Calculated properties

Calculations on BAs(111)A with a Fe(111) overlayer, lattice match 3 with r²SCAN+rVV10 (remark: this method failed a lab check: work of separation) yield an ideal work of separation (W_sep) of 3.57 J/m2.